{"compound": "niccolite (nickel arsenide)", "system": "cell and coordinates from the r²SCAN meta-GGA", "method": "LAK + Boltzmann transport with a constant relaxation time", "remark": "the same calculation in r2SCAN missed its lab check on Hall coefficients for a constant mean free path; the lattice has imaginary phonons at 295 K in one or more functionals; the mean Hall coefficient's sign depends on the scattering that is assumed", "ordinary weak-field Hall coefficient at 295 K (negative if electron-like) (field along a) [×10⁻¹⁰ m³/C]": 0.873, "ordinary weak-field Hall coefficient at 295 K (negative if electron-like) (field along c) [×10⁻¹⁰ m³/C]": -0.451, "ordinary weak-field Hall coefficient at 295 K (negative if electron-like) (averaged over directions) [×10⁻¹⁰ m³/C]": 0.432}
{"compound": "amorphous MoO3, OH coverage 4.1 nm⁻² (native MoOx model)", "system": "tetrakis(dimethylamido)hafnium adsorbed, cell footprint 1.46 nm²", "method": "r2SCAN+rVV10", "remark": "an electron probably moves on adsorption; one patch of a glass that a learned potential made", "shortest distance from the molecule's Hf to the surface's O [Å]": 2.19, "elongation of the molecule's most stretched Hf-N bond on adsorption [%]": 6, "net Bader charge of the adsorbed molecule [e]": 0.98}